r2SCAN gives W diffusing interstitially in hafnon (hafnium orthosilicate) (path: the lowest for long-range travel along one line, charge +2) (remark: the supercell may bias an open shell's anisotropy; not checked against measurements) a slope of migration energy vs. tensile biaxial strain in the (001) plane of -156 meV/%, a (∂Em/∂ε)_min over orientations, uniaxial stress along [100], tension positive of -80 meV/% and a (∂Em/∂ε)_max over orientations, uniaxial stress along [100], tension positive of -69 meV/%.